Calculated properties

NaNbB4 (Immm) was studied in GGA-PBE, where its bulk modulus equals 168 GPa. Within r²SCAN, Ba2Ir4B (Imm2, No. 44) (spin-restricted) is found to have a bulk modulus of 125 GPa. ScPtBe (P63/mmc) was studied in r²SCAN, where its bulk modulus equals 124 GPa. Within r²SCAN, ScReZn (Cmcm, No. 63) is found to have a bulk modulus of 157 GPa. ErIr2Si (Pnma, No. 62) was studied in GGA-PBE, where its bulk modulus equals 184 GPa. ZrCuSiAs-type LaZnAsO (P4/nmm, No. 129) was studied in r2SCAN+rVV10, where its bulk modulus equals 79 GPa. Within r²SCAN, LiYbAlF6 (P-31c) is found to have a bulk modulus of 74 GPa. K2PdTeO5 (P2_1/m, No. 11) was studied in r²SCAN, where its bulk modulus equals 81 GPa. PbMnF6 (R-3m, No. 166) was studied in r²SCAN, where its bulk modulus equals 71 GPa. C15b LaMgNi4 was studied in r²SCAN, where its bulk modulus equals 118 GPa. Within r²SCAN, WNi6Al (P4/mmm, No. 123) is found to have a bulk modulus of 231 GPa. Zr2RhIn8 (P4/mmm) was studied in r²SCAN, where its bulk modulus equals 89 GPa.